[MACE-MPA-0 (machine-learned potential)] Zr2NbPd [P4/mmm]: ΔH_f = -0.36 eV atom⁻¹
[SCAN] ScGe2TaO6 [Amm2] (remark: doubtful: it includes the strain energy of another functional's geometry): ΔH_f = -2.48 eV atom⁻¹
[WC] cubic Au-Sn compound Au₇Sn [No. 225]: ΔH_f = -0.03 eV atom⁻¹
[r2SCAN] Zr3GaC [Pm-3m]: ΔH_f = -0.65 eV atom⁻¹